Within r²SCAN+rVV10, Si₂N₂H₃Cl₁₃ (P1, #1) is found to have a density of 1.94 g/cm3, a ΔE vs. competing phases of 193 meV/atom and an E_coh of 2.94 eV per atom.
RhTeI (P3m1) was studied in r²SCAN+D4, where its formation enthalpy equals -0.39 eV per atom.
AlYN₂ (P4/nmm, #129) was studied in DFT-HSE06, where its net magnetic moment μ equals 0.00 μ_B/atom.
M'-TaYbO₄ was studied in DFT-HSE06, where its calculated minimum direct band gap equals 4.61 eV.